First-principles data

A Ga atom (with a share of the trapped electrons; neighbours O at 1.92, 1.93 and 1.96 Å; nearest metal Ga at 2.39 Å; 3.39 Å from the defect) at interstitial H (charge -1; as a hydroxyl; nearest metals Ga at 2.5 Å, Ga at 2.5 Å, Ga at 2.5 Å, Zn at 2.6 Å and Ga at 3.2 Å) in amorphous gallium zinc oxide with an atomic Ga:Zn ratio of 5:1 was studied in HSE06 on r2SCAN geometries (remark: such values missed their lab check; a learned potential made the glass; metals trap two of the electrons), where its quadrupole coupling C_Q of ⁷¹Ga equals -31.9 MHz and its field-gradient asymmetry η equals 0.17.
Within LAK on r2SCAN geometries, a Ga atom (bonded to 4 O; 3.61 Å from the defect) at an O vacancy holding one H (charge -1; as H on metal; the missing O was bonded to 2 Ga and 1 Zn; nearest metals Ga at 1.7 Å, Zn at 2.0 Å, Ga at 2.5 Å, Zn at 3.0 Å and Ga at 3.1 Å) in amorphous Ga-Zn oxide (Ga:Zn = 2:1) (remark: such values missed their lab check; a learned potential made the glass; metals trap two of the electrons; the sign means little, as η is near 1) is found to have a quadrupole coupling C_Q of ⁷¹Ga of 10.8 MHz.
Within DFT (r2SCAN), a Ga atom (bonded to 5 O; to 4 O without the defect; 3.92 Å from the defect) at interstitial H (charge -1; as a hydroxyl; nearest metals Zn at 2.3 Å, Zn at 2.4 Å, In at 2.6 Å, Ga at 2.6 Å and Ga at 2.7 Å) in a-In–Ga–Zn–O with cation ratio In:Ga:Zn = 2:3:1 (remark: such values missed their lab check; a learned potential made the glass; metals trap two of the electrons, and in HSE06 such forms are almost never as stable as charge +1; includes a lasting rearrangement of the glass; the sign means little, as η is near 1) is found to have a quadrupole coupling C_Q of ⁷¹Ga of -15.8 MHz and a field-gradient asymmetry η of 0.98.
Within LAK on r2SCAN geometries, a Ga atom (bonded to 4 O; 3.77 Å from the defect) at interstitial H (charge +1; as a hydroxyl; nearest metals Zn at 2.3 Å, Zn at 2.4 Å, Zn at 2.4 Å, Zn at 2.6 Å and Ga at 3.6 Å) in amorphous gallium zinc oxide with an atomic Ga:Zn ratio of 1:1 (remark: such values missed their lab check; a learned potential made the glass) is found to have a quadrupole coupling C_Q of ⁷¹Ga of 6.6 MHz.
A Ga atom (bonded to 4 O; 3.18 Å from the defect) at an O vacancy (charge +2; the missing O was bonded to 1 In and 2 Ga; nearest metals Ga at 1.8 Å, In at 2.1 Å, Ga at 2.6 Å, Ga at 3.2 Å and In at 3.3 Å) in amorphous indium gallium oxide with an atomic In:Ga ratio of 1:2 was studied in DFT (r2SCAN) (remark: such values missed their lab check; a learned potential made the glass; includes a lasting rearrangement of the glass), where its quadrupole coupling C_Q of ⁷¹Ga equals -7.6 MHz and its field-gradient asymmetry η equals 0.88.
Within LAK on r2SCAN geometries, a Ga atom (bonded to 4 O; 3.63 Å from the defect) at interstitial H (charge -1; as H on metal; nearest metals Zn at 1.6 Å, Zn at 1.7 Å, Zn at 2.9 Å, Zn at 3.1 Å and Ga at 3.2 Å) in amorphous gallium zinc oxide with an atomic Ga:Zn ratio of 1:2 (remark: such values missed their lab check; a learned potential made the glass; usually not the lowest form at this charge) is found to have a quadrupole coupling C_Q of ⁷¹Ga of 5.6 MHz.
Within LAK on r2SCAN geometries, a Ga atom (with a share of the trapped electrons; neighbours O at 1.87, 1.95 and 1.97 Å; nearest metal In at 2.65 Å; 1.81 Å from the defect) at an O vacancy holding one H (charge -1; as H on metal; the missing O was bonded to 2 In and 1 Ga; nearest metals In at 1.6 Å, Ga at 1.8 Å, In at 2.2 Å, In at 3.5 Å and In at 3.5 Å) in amorphous In-Ga oxide (In:Ga = 2:1) (remark: such values missed their lab check; a learned potential made the glass; it may ionize in a larger cell; metals trap two of the electrons, and in HSE06 such forms are almost never as stable as charge +1) is found to have a quadrupole coupling C_Q of ⁷¹Ga of 18.8 MHz and a field-gradient asymmetry η of 0.30.
Within LAK on r2SCAN geometries, a Ga atom (bonded to 4 O at 1.84 to 1.91 Å) (the lower in coupling of 2 such) in amorphous indium gallium oxide with an atomic In:Ga ratio of 1:5 (defect-free, melt-quenched sample 8) (remark: such values missed their lab check; a learned potential made the glass) is found to have a quadrupole coupling C_Q of ⁷¹Ga of -17.7 MHz.
A Ga atom (bonded to 4 O; 3.08 Å from the defect) at interstitial H (charge -1; as a hydroxyl; nearest metals Zn at 2.4 Å, Zn at 2.4 Å, Ga at 2.6 Å, In at 2.7 Å and Ga at 3.0 Å) in amorphous In-Ga-Zn oxide (In:Ga:Zn = 1:3:6) was studied in LAK on r2SCAN geometries (remark: such values missed their lab check; a learned potential made the glass; metals trap two of the electrons, and in HSE06 such forms are almost never as stable as charge +1; includes a lasting rearrangement of the glass; the sign means little, as η is near 1), where its quadrupole coupling C_Q of ⁷¹Ga equals 16.3 MHz.
Within DFT (r2SCAN), a Ga atom (bonded to 4 O; 3.79 Å from the defect) at an O vacancy with one H 3.6 Å away (charge -1; as H on metal; the missing O was bonded to 2 In and 1 Zn; the metals nearest to the vacant site are Zn at 1.4 Å, Ga at 1.5 Å, In at 2.4 Å, Zn at 2.9 Å and Zn at 3.5 Å) in amorphous phase of InGaZnO4 (3 K/ps quench) (remark: such values missed their lab check; a learned potential made the glass; metals trap two of the electrons, and in HSE06 such forms are almost never as stable as charge +1) is found to have a quadrupole coupling C_Q of ⁷¹Ga of 12.5 MHz and a field-gradient asymmetry η of 0.17.
A Ga atom (bonded to 4 O; 2.40 Å from the defect) at an O vacancy holding two H (charge 0; as two H on metals; the missing O was bonded to 3 Ga; nearest metals Ga at 1.7 Å, Ga at 2.1 Å, Ga at 2.9 Å, Ga at 3.2 Å and Ga at 3.5 Å) in amorphous form of Ga2O3 was studied in HSE06 on r2SCAN geometries (remark: such values missed their lab check; a learned potential made the glass), where its quadrupole coupling C_Q of ⁷¹Ga equals -18.3 MHz.
Within r2SCAN with semicore states, a Ga atom (bonded to 5 O at 1.88 to 2.05 Å) in amorphous indium gallium oxide with an atomic In:Ga ratio of 3:1 (defect-free, melt-quenched sample 6) (remark: such values missed their lab check; a learned potential made the glass; the sign means little, as η is near 1) is found to have a quadrupole coupling C_Q of ⁷¹Ga of 21.2 MHz.
A Ga atom (bonded to 5 O; 2.30 Å from the defect) at an O vacancy holding two H (charge +2; as one H on metal and a hydroxyl; the missing O was bonded to 2 Ga and 1 Zn; nearest metals Ga at 1.8 Å, Ga at 1.9 Å, Zn at 2.6 Å, Ga at 2.9 Å and Ga at 3.7 Å) in a-In–Ga–Zn–O with cation ratio In:Ga:Zn = 1:4:1 was studied in LAK on r2SCAN geometries (remark: such values missed their lab check; a learned potential made the glass), where its quadrupole coupling C_Q of ⁷¹Ga equals 10.3 MHz.
A Ga atom (with a share of the trapped electrons; neighbours O at 1.86, 1.89 and 1.92 Å; nearest metal In at 2.62 Å; 2.09 Å from the defect) at an O vacancy holding one H (charge -1; as H on metal; the missing O was bonded to 2 In, 1 Ga and 1 Zn; nearest metals Ga at 2.1 Å, In at 2.1 Å, Zn at 2.5 Å, In at 2.5 Å and In at 3.6 Å) in a-In–Ga–Zn–O with cation ratio In:Ga:Zn = 3:2:1 was studied in LAK on r2SCAN geometries (remark: such values missed their lab check; a learned potential made the glass; metals trap two of the electrons, and in HSE06 such forms are almost never as stable as charge +1; includes a lasting rearrangement of the glass), where its quadrupole coupling C_Q of ⁷¹Ga equals 37.5 MHz and its field-gradient asymmetry η equals 0.19.
A Ga atom (bonded to 4 O at 1.82 to 2.00 Å) in a-In–Ga–Zn–O with cation ratio In:Ga:Zn = 3:1:1 (defect-free, melt-quenched sample 5) was studied in r2SCAN with semicore states (remark: such values missed their lab check; a learned potential made the glass), where its quadrupole coupling C_Q of ⁷¹Ga equals 26.2 MHz.
Within DFT (r2SCAN), a Ga atom (neighbours O at 1.84, 1.85 and 1.85 Å; H at 1.56 Å; nearest metal Ga at 2.96 Å; 1.56 Å from the defect) at interstitial H (charge -1; as H on metal; nearest metals Ga at 1.6 Å, Zn at 1.8 Å, Ga at 3.1 Å, In at 3.2 Å and Ga at 3.3 Å) in a-In–Ga–Zn–O with cation ratio In:Ga:Zn = 1:3:2 (remark: such values missed their lab check; a learned potential made the glass; usually not the lowest form at this charge; the sign means little, as η is near 1) is found to have a quadrupole coupling C_Q of ⁷¹Ga of 22.2 MHz and a field-gradient asymmetry η of 0.92.
Within HSE06 on r2SCAN geometries, a Ga atom (bonded to 5 O; to 4 O without the defect; 3.46 Å from the defect) at an O vacancy holding one H (charge -1; as H on metal; the missing O was bonded to 1 In, 1 Ga and 2 Zn; nearest metals In at 2.0 Å, Zn at 2.0 Å, Zn at 2.1 Å, Ga at 2.2 Å and Zn at 3.4 Å) in amorphous In-Ga-Zn oxide (In:Ga:Zn = 1:1:2) (remark: such values missed their lab check; a learned potential made the glass; metals trap two of the electrons, and in HSE06 such forms are almost never as stable as charge +1) is found to have a quadrupole coupling C_Q of ⁷¹Ga of 13.3 MHz.
Within LAK on r2SCAN geometries, a Ga atom (bonded to 4 O; 2.94 Å from the defect) at interstitial H (charge -1; as H on metal; nearest metals In at 1.8 Å, In at 1.9 Å, Zn at 2.8 Å, Ga at 2.9 Å and Zn at 3.2 Å) in a-In–Ga–Zn–O with cation ratio In:Ga:Zn = 5:1:3 (remark: such values missed their lab check; a learned potential made the glass; usually not the lowest form at this charge) is found to have a quadrupole coupling C_Q of ⁷¹Ga of -10.6 MHz.
A Ga atom (bonded to 4 O at 1.80 to 1.98 Å) in a-In–Ga–Zn–O with cation ratio In:Ga:Zn = 2:1:2 (defect-free, melt-quenched sample 6) was studied in r2SCAN with semicore states (remark: such values missed their lab check; a learned potential made the glass), where its quadrupole coupling C_Q of ⁷¹Ga equals 31.1 MHz.
Within HSE06 on r2SCAN geometries, a Ga atom (bonded to 5 O; 3.85 Å from the defect) at interstitial H (charge +1; as a hydroxyl; nearest metals In at 2.5 Å, In at 2.6 Å, In at 2.6 Å, In at 2.7 Å and Ga at 2.8 Å) in a-In–Ga–Zn–O with cation ratio In:Ga:Zn = 4:1:1 (remark: such values missed their lab check; a learned potential made the glass; the sign means little, as η is near 1) is found to have a quadrupole coupling C_Q of ⁷¹Ga of -12.1 MHz.